{"compound": "C9H17NO3", "space_group": "P-1", "method": "r2SCAN+rVV10", "ΔE(VB1–VB2) [eV]": 0.00}
{"compound": "strontium arsenide SrAs", "space_group": "Pbca, #61", "method": "r2SCAN+rVV10", "ΔE(VB1–VB2) [eV]": 0.00}
{"compound": "potassium zinc silicide K2ZnSi", "space_group": "Cmcm, #63", "method": "r2SCAN", "ΔE(VB1–VB2) [eV]": 0.79}
{"compound": "HfF4", "space_group": "I41/amd", "method": "r2SCAN", "ΔE(VB1–VB2) [eV]": 0.14}
{"compound": "MgGeF6", "space_group": "Fm-3m, #225", "method": "r2SCAN", "ΔE(VB1–VB2) [eV]": 0.00}
{"compound": "strontium lead oxide Sr4PbO5", "space_group": "I4, #79", "method": "r2SCAN", "ΔE(VB1–VB2) [eV]": 1.29}
{"compound": "KHgPS4", "space_group": "P2_1/m, #11", "method": "r2SCAN+rVV10", "ΔE(VB1–VB2) [eV]": 0.02}
{"compound": "ScSbO3", "space_group": "C2/c, #15", "method": "r2SCAN", "ΔE(VB1–VB2) [eV]": 0.00}
{"compound": "wurtzite-derived Zn3MoN4", "method": "r2SCAN", "ΔE(VB1–VB2) [eV]": 0.39}
{"compound": "KPO2NH", "space_group": "R-3", "method": "r2SCAN", "ΔE(VB1–VB2) [eV]": 0.00}
{"compound": "C12H10ClNO2Ru", "space_group": "P-1, #2", "method": "r2SCAN+rVV10", "ΔE(VB1–VB2) [eV]": 0.00}
{"compound": "Rb2SeO3", "space_group": "P321", "method": "r2SCAN", "ΔE(VB1–VB2) [eV]": 0.02}
{"compound": "lanthanum gallium selenide LaGaSe3", "space_group": "C2/m, #12", "method": "r2SCAN+rVV10", "ΔE(VB1–VB2) [eV]": 0.09}
{"compound": "lithium hafnium nitride Li2HfN2", "space_group": "P-3m1, #164", "method": "r2SCAN", "ΔE(VB1–VB2) [eV]": 0.00}
{"compound": "CsYGeS4", "space_group": "P2_1/m, #11", "method": "r2SCAN+rVV10", "ΔE(VB1–VB2) [eV]": 0.31}
{"compound": "lead vanadium oxide PbV2O6", "space_group": "Pnma, #62", "method": "r2SCAN", "ΔE(VB1–VB2) [eV]": 0.21}